Calculated properties

cubic In1 P1 (space group F$\bar{4}$3m, no. 216), germanium on an indium site at a coherent twin boundary (CTB) on (111), ortho-twin, in the +1 charge state
functional: r²SCAN (VASP)
remark: not checked against measurements; uncertain by about 0.005 eV from the potential step across the fault
dopant segregation energy at the site closest to the fault plane, taken from the side of the polar fault with the lower dopant energy, negative values meaning segregation is favored: 0.030 eV
dopant segregation energy at the most favorable site near the fault, taken from the side of the polar fault with the lower dopant energy, negative values meaning segregation is favored: -0.004 eV

hexagonal Ru (space group P6$_3$/mmc, no. 194), zirconium on a ruthenium site at a coherent twin boundary (CTB) on (10$\bar{1}$2)
functional: PBEsol on r²SCAN geometries
remark: not checked against measurements
ΔE$_{seg}$ (smaller-volume site in the fault plane, negative = segregation favored): 0.263 eV
E$_{seg}$ at the most stable site near the fault, negative for binding: -1.063 eV

GaN (space group P63mc), Sn on N's site at the inversion domain boundary of the type IDB* on (10-10), charge -1
functional: PBEsol on r²SCAN geometries
remark: not checked against measurements
ΔE$_{seg}$ (site adjacent to the fault plane, nearest position, negative = segregation favored): 0.128 eV
E$_{seg}$ at the most stable site near the fault, negative for binding: -0.016 eV

cubic Ta (space group Im$\bar{3}$m, no. 229), Cu replacing Ta at the peak of the γ-surface path for a 1/2[1$\bar{1}$1] displacement on (110)
functional: DFT-r2SCAN
remark: not checked against measurements
ΔE$_{seg}$ (site adjacent to the fault plane, nearest position, negative = segregation favored): -0.130 eV
change in fault energy per 1% of sites, estimated for a dilute random solid solution: -3.4 mJ/m²

hexagonal C1 Si1 (space group P6$_3$mc, no. 186), Te occupying the Si lattice site at a (4,4)-type quadruple Shockley fault lying in the (0001) plane, 4H polytype, Zhdanov notation read towards the Si face, charge state 0
functional: HSE06 on r²SCAN geometries (VASP)
remark: not checked against measurements
ΔE$_{seg}$ = E(site nearest fault plane) − E(bulk hexagonal site): -0.133 eV
segregation energy E$_{seg}$ for the most favorable site near the fault (referenced to the hexagonal site in the bulk, negative values indicate attraction): -0.294 eV

one carbon atom incorporated on the silicon sublattice of CoSi at 0.6 Å below the Co/Si-terminated (100) face, C shifts off the site during geometry optimization
functional: RPBE on rescaled rev-vdW-DF2 geometries
remark: the same calculation in rev-vdW-DF2 missed its lab check on pure metals
ΔE$_{seg}$ (this site minus the equivalent site at 4.4 Å depth): -0.84 eV

hexagonal Al1 N1 (space group P6$_3$mc, no. 186), Na interstitial at the (0001) I2 stacking fault, defect charge of +1
functional: DFT-r2SCAN
remark: not checked against measurements
minimum segregation energy over sites in the planar fault, for the side of the polar fault on which the defect has the lower energy, negative if bound to the fault: 1.338 eV
dopant segregation energy at the most favorable site near the fault, taken from the side of the polar fault with the lower dopant energy, negative values meaning segregation is favored: 0.006 eV

Ge (space group Fd-3m), V on Ge's site at the coherent twin boundary on (111), charge +1
functional: r²SCAN (VASP)
remark: not checked against measurements; the charge may not stay on the guest
ΔE$_{seg}$ (site adjacent to the fault plane, nearest position, negative = segregation favored): 0.011 eV
E$_{seg}$ at the most stable site near the fault, negative for binding: -0.016 eV

cubic Ga1 Sb1 (space group F$\bar{4}$3m, no. 216), iron replacing gallium at the intrinsic stacking fault on the (111) plane, defect charge of 0
functional: HSE06 on r²SCAN geometries
remark: not checked against measurements; the cell has little or no gap
ΔE$_{seg}$ (site adjacent to the fault plane, nearest position, negative = segregation favored): -0.059 eV

Au (space group Fm-3m), Pt on Au's site at the top of the slip by 1/6[11-2] on (111)
functional: RPBE on r²SCAN geometries
remark: not checked against measurements
ΔE$_{seg}$ (site adjacent to the fault plane, nearest position, negative = segregation favored): 0.054 eV
E$_{seg}$ at the most stable site near the fault, negative for binding: 0.004 eV

N in place of one Cu atom 1.0 Å below the Al-terminated θ-CuAl2(001) surface, N relaxes off the site
functional: RPBE on rescaled rev-vdW-DF2 geometries
remark: the same calculation in rev-vdW-DF2 missed its lab check on pure metals; metastable, as a structure with a displaced host atom lies lower; reference state: metastable, as the impurity lies lower away from the site
ΔE$_{seg}$ (this site minus the equivalent site at 3.5 Å depth): -0.97 eV

cubic Si (space group Fd$\bar{3}$m, no. 227), gallium replacing silicon at the intrinsic stacking fault on the (111) plane, charge state 0, with its electron or hole retained, as under heavy doping
functional: PBEsol on rescaled r²SCAN geometries (VASP)
remark: not checked against measurements; may be wrong, to judge by measurements
ΔE$_{seg}$ (site adjacent to the fault plane, nearest position, negative = segregation favored): -0.107 eV

Cl_Mo defect 1.2 Å beneath the Si-terminated hexagonal MoSi$_2$(10$\bar{1}$1) surface, Cl shifts off the site during geometry optimization
functional: rev-vdW-DF2
remark: this method missed its lab check on pure metals; metastable, as the impurity lies lower away from the site; reference state: a host atom moved far off its site
ΔE$_{seg}$ (this site minus the equivalent site at 4.6 Å depth): -3.86 eV

cubic Nb (space group Im$\bar{3}$m, no. 229), Os replacing Nb at the peak of the γ-surface path for a 1/2[1$\bar{1}$1] displacement on (110)
functional: PBEsol on r²SCAN geometries
remark: not checked against measurements
ΔE$_{seg}$ (site adjacent to the fault plane, nearest position, negative = segregation favored): 0.383 eV
E$_{seg}$ at the most stable site near the fault, negative for binding: 0.010 eV

cubic Ir (space group Fm$\bar{3}$m, no. 225), Sc replacing Ir at the peak of the γ-surface path for a 1/6[11$\bar{2}$] displacement on (111)
functional: PBEsol on r²SCAN geometries
remark: not checked against measurements
ΔE$_{seg}$ (site adjacent to the fault plane, nearest position, negative = segregation favored): -0.173 eV

hexagonal O1 Zn1 (space group P6$_3$mc, no. 186), O-site Sb at the (11$\bar{2}$0) prism-plane stacking fault, displacement vector 1/2[1$\bar{1}$01], charge state -1
functional: PBEsol on r²SCAN geometries
remark: not checked against measurements
ΔE$_{seg}$ (site adjacent to the fault plane, nearest position, negative = segregation favored): -0.788 eV

cubic Cu (space group Fm$\bar{3}$m, no. 225), Bi replacing Cu at the peak of the γ-surface path for a 1/6[11$\bar{2}$] displacement on (111)
functional: PBEsol on r²SCAN geometries
remark: not checked against measurements
ΔE$_{seg}$ (site adjacent to the fault plane, nearest position, negative = segregation favored): -0.234 eV

cubic Ag (space group Fm$\bar{3}$m, no. 225), Pt replacing Ag at the peak of the γ-surface path for a 1/6[11$\bar{2}$] displacement on (111)
functional: DFT-r2SCAN
remark: not checked against measurements
ΔE$_{seg}$ (site adjacent to the fault plane, nearest position, negative = segregation favored): 0.040 eV
E$_{seg}$ at the most stable site near the fault, negative for binding: -0.001 eV
change in fault energy per 1% of sites, estimated for a dilute random solid solution: 1.6 mJ/m²

cubic Te1 Zn1 (space group F$\bar{4}$3m, no. 216), fluorine replacing tellurium at the intrinsic stacking fault on the (111) plane, defect charge of +1
functional: HSE06 on r²SCAN geometries
remark: not checked against measurements
dopant segregation energy at the site closest to the fault plane, taken from the side of the polar fault with the lower dopant energy, negative values meaning segregation is favored: 0.000 eV

cubic Al1 Ni1 (space group Pm$\bar{3}$m, no. 221), substitutional W on the Al sublattice at an anti-phase boundary on (110), R = 1/2[1$\bar{1}$1], after in-plane sliding away from the ideal structure
functional: DFT-r2SCAN
remark: not checked against measurements
ΔE$_{seg}$ (site adjacent to the fault plane, nearest position, negative = segregation favored): -0.283 eV

Mo in place of one Ni atom 0.7 Å below the Ni-terminated δ-Ni2Si(100) surface, axes b < a < c
functional: r²SCAN+rVV10 on rescaled rev-vdW-DF2 geometries
remark: the same calculation in rev-vdW-DF2 missed its lab check on pure metals
ΔE$_{seg}$ (this site minus the equivalent site at 3.8 Å depth): 0.44 eV

orthorhombic Si2 Ti1 (space group Fddd, no. 70), W_Ti at the (001) stacking fault, displacement vector 1/4[110], lattice parameters b < a < c
functional: DFT-r2SCAN
remark: not checked against measurements
ΔE$_{seg}$ (site adjacent to the fault plane, nearest position, negative = segregation favored): -0.090 eV

hexagonal Hf (space group P6$_3$/mmc, no. 194), substitutional Zn solute on the Hf site at the (0001) deformation fault (I2)
functional: PBEsol on r²SCAN geometries
remark: not checked against measurements
ΔE$_{seg}$ (site adjacent to the fault plane, nearest position, negative = segregation favored): -0.183 eV

cubic Mo (space group Im$\bar{3}$m, no. 229), platinum on a molybdenum site at a coherent twin boundary (CTB) on (112)
functional: DFT-r2SCAN
remark: not checked against measurements
ΔE$_{seg}$ (site adjacent to the fault plane, nearest position, negative = segregation favored): -0.598 eV
E$_{seg}$ at the most stable site near the fault, negative for binding: -0.630 eV